HISS gives an O vacancy with added NH near the interface of amorphous Al2O3 on ZnO(11-20) (0.5 Å into the amorphous Al2O3 from interface 1) (remark: one site in one model; a metastable level in HSE06; the passivant doesn't stay bonded at the defect; its depth differs with its charge; the same calculation in HSE06 missed its lab check) a thermodynamic charge transition level ε(+2/+1) referenced to the ZnO valence band maximum of 2.07 eV.